Simulation summary

compound, symmetry, system, functional, remark, result
Hf2PbC, P63/mmc, "(11-20) surface, 8.3 Å film", HSE12s, -, mean density of states in a window of roughly ±0.2 eV centred on E_F 0.385 states/eV per atom
Zr6AlAs2, P-62m, -, GGA-PBEsol, -, mean density of states in a window of roughly ±0.2 eV centred on E_F 0.366 states/eV per atom; G_VRH 66.81 GPa; E_Hill 170.4 GPa; elastic tensor component C11 220.5 GPa; elastic tensor component C12 92.67 GPa; elastic tensor component C13 85.98 GPa
Ti4C2PSe(11-20) surface, P-6m2, 6.4 Å thick layer, GGA-PBEsol, -, mean density of states in a window of roughly ±0.2 eV centred on E_F 0.538 states/eV per atom
BaRuP(100) surface, P4/nmm, 4.0 Å thick layer, r2SCAN+rVV10, doubtful, mean density of states in a window of roughly ±0.2 eV centred on E_F 1.020 states/eV per atom
Mg4Ag3, I4/mmm, "(100) surface, 8.3 Å film", GGA-PBEsol, -, mean density of states in a window of roughly ±0.2 eV centred on E_F 0.335 states/eV per atom
Cu2Sn3, -, "(0001)-oriented film, thickness of about 13 Å, with substitution of the outermost Sn by In", PBEsol+SOC, doubtful, mean density of states in a window of roughly ±0.2 eV centred on E_F 0.427 states/eV per atom
Ca2MgPt2, Immm, -, GGA-PBEsol, -, mean density of states in a window of roughly ±0.2 eV centred on E_F 0.413 states/eV per atom
Rh4Ni5, -, "(100) film, about 8 Å thick ({110} on the underlying cubic axes)", GGA-PBEsol, -, mean density of states in a window of roughly ±0.2 eV centred on E_F 1.808 states/eV per atom; spin polarization ratio near the Fermi energy -27.04 %; max. atomic spin moment m_s 0.814 μ_B
La2Pd2Sn, -, "(100)-oriented film, around 12 Å in thickness, indices relative to the ordered structure's axes", rev-vdW-DF2, -, mean density of states in a window of roughly ±0.2 eV centred on E_F 0.545 states/eV per atom
NiAl2, -, "(100) film, about 8 Å thick ({100} on the underlying tetragonal axes), with In for the outermost Al", GGA-PBEsol, doubtful, mean density of states in a window of roughly ±0.2 eV centred on E_F 0.368 states/eV per atom
BaSrMgPd, R3m, "(11-20) surface, 11.4 Å film", r²SCAN, -, mean density of states in a window of roughly ±0.2 eV centred on E_F 0.657 states/eV per atom
TiMo8(100) surface, C2/m, 18.0 Å thick layer, GGA-PBEsol, -, mean density of states in a window of roughly ±0.2 eV centred on E_F 0.658 states/eV per atom
MgAgCu2, I4/mmm, "(100) surface, 3.8 Å film", SCAN+rVV10, -, mean density of states in a window of roughly ±0.2 eV centred on E_F 0.418 states/eV per atom
ordered Ta0.5Nb0.5Mo(110) surface, P4/mmm, 9.0 Å thick layer, GGA-PBEsol, -, mean density of states in a window of roughly ±0.2 eV centred on E_F 0.920 states/eV per atom
MoRuGe, P-6m2, -, GGA-PBEsol, -, mean density of states in a window of roughly ±0.2 eV centred on E_F 0.382 states/eV per atom; Fermi velocity averaged over the Fermi surface 5.191 10⁵ m/s; G_VRH 102.1 GPa; E_Hill 270.3 GPa; elastic tensor component C11 448.6 GPa; elastic tensor component C12 270.7 GPa
titanium monosilicide(010) surface, Cmmm, 10.3 Å thick layer, r²SCAN, -, mean density of states in a window of roughly ±0.2 eV centred on E_F 0.675 states/eV per atom
Ta4In(001) surface, I4/m, 5.2 Å thick layer, r2SCAN+SOC, doubtful, mean density of states in a window of roughly ±0.2 eV centred on E_F 1.016 states/eV per atom
Ru2NiCu, P4/mmm, "(110) surface, 7.2 Å film", r2SCAN+rVV10, -, mean density of states in a window of roughly ±0.2 eV centred on E_F 1.639 states/eV per atom
MgPt2Ga, P6_3/mmc, -, r2SCAN+SOC, -, mean density of states in a window of roughly ±0.2 eV centred on E_F 0.343 states/eV per atom
Ca5Zn4Ge, -, "(110) film, about 10 Å thick (on the ordered crystal's own axes), with Mg for the outermost Ca", HSE, -, mean density of states in a window of roughly ±0.2 eV centred on E_F 0.407 states/eV per atom
MoVSe4, Pm, "two-dimensional crystal, 1L", rev-vdW-DF2, -, mean density of states in a window of roughly ±0.2 eV centred on E_F 0.664 states/eV per atom
TiNb2Ru3, P-3m1, "(11-20) surface, 6.6 Å film", HSE, -, mean density of states in a window of roughly ±0.2 eV centred on E_F 0.547 states/eV per atom
ZrRuRhGa(110) surface, F-43m, 11.0 Å thick layer, GGA-PBEsol, -, mean density of states in a window of roughly ±0.2 eV centred on E_F 0.496 states/eV per atom
NbW2S3Te3, Cm, "two-dimensional crystal, 2 monolayers", TASK, -, mean density of states in a window of roughly ±0.2 eV centred on E_F 0.373 states/eV per atom
vanadium diselenide, P6_3/mmc, "two-dimensional crystal, 1L", rVV10, -, mean density of states in a window of roughly ±0.2 eV centred on E_F 0.493 states/eV per atom; spin polarization ratio near the Fermi energy -8.50 %; max. atomic spin moment m_s 0.766 μ_B
RuZn2Si(10-10) surface, P6_3/mmc, 6.9 Å thick layer, HSE, doubtful, mean density of states in a window of roughly ±0.2 eV centred on E_F 0.300 states/eV per atom
Ti5WGe2Si2(010) surface, Cmmm, 4.4 Å thick layer, r2SCAN+SOC, -, mean density of states in a window of roughly ±0.2 eV centred on E_F 0.643 states/eV per atom
TaPt2Si3, -, "(010)-oriented film, around 9 Å in thickness, indices relative to the ordered structure's axes", mBEEF, -, mean density of states in a window of roughly ±0.2 eV centred on E_F 0.389 states/eV per atom
V4InC2Sb(11-20) surface, P-6m2, 6.1 Å thick layer, GGA-PBEsol, -, mean density of states in a window of roughly ±0.2 eV centred on E_F 0.969 states/eV per atom
AuAg6Zn2, C2/m, "(001) surface, 9.5 Å film", DFT-LDA, -, mean density of states in a window of roughly ±0.2 eV centred on E_F 0.267 states/eV per atom
Zr4VCN4(110) surface, I4mm, 6.8 Å thick layer, r2SCAN+rVV10, -, mean density of states in a window of roughly ±0.2 eV centred on E_F 0.275 states/eV per atom; spin polarization ratio near the Fermi energy 12.09 %; max. atomic spin moment m_s 1.485 μ_B
Pd3AgTe, P21/m, "(010) surface, 4.7 Å film", r²SCAN, -, mean density of states in a window of roughly ±0.2 eV centred on E_F 0.573 states/eV per atom